Calculated properties

formula	symmetry	system	method	remark	result
ordered CoP0.5As0.5	Pmc21	(001)-plane biaxial strain: -3.6%	GGA-PBEsol	doubtful	E_strain 31.62 meV/atom
TiSiC2	P3m1	(0001) in-plane biaxial strain of +2.4%, no out-of-plane cell relaxation	PET-OMAD-S (machine-learned potential)	-	E_strain 16.75 meV/atom; half-trace of the in-plane stress tensor (compression negative) 9.298 GPa
barium lead sulfide (BaPbS2)	R-3m	uniaxial strain ε = -3% along [11-20]	PET-OMAD-S (machine-learned potential)	-	E_strain 4.073 meV/atom; tension-positive uniaxial stress -1.476 GPa
AuCuSb	Pmm2	-1.5% biaxial strain in the (001) plane, other dimensions held	PET-OMAD-S (machine-learned potential)	-	E_strain 5.300 meV/atom; half-trace of the in-plane stress tensor (compression negative) -3.264 GPa